When the (001) surface of Rb2ZrTi2O7 [P21/m] is calculated with r²SCAN, the ionization energy is 3.36 eV.